| compound | space group | functional | net magnetic moment [μB per atom] |
|---|---|---|---|
| CsY14Ni7Si7Cl14 | P-6 | r2SCAN+rVV10 | 0.0 |